First-principles data

Formula, Symmetry, Method, Result
Hg2SnSe4, "I-4, no. 82", r²SCAN+rVV10 with independent particles and HSE06's gap, high-frequency dielectric constant ε∞ in the independent-particle approximation 9.06; polarization-dependent absorption edge shift 0.14 eV; photovoltaic efficiency limit for an absorber thickness of 500 nm 29.7 %; linear absorption coefficient at a wavelength of 589 nm 7.89 per μm
SbOBr, Pcca, r²SCAN with independent particles and HSE06's gap, high-frequency dielectric constant ε∞ in the independent-particle approximation 4.98; Abbe number (νd) 16.1; polarization-dependent absorption edge shift 0.35 eV; linear absorption coefficient at a wavelength of 589 nm 0.00 per μm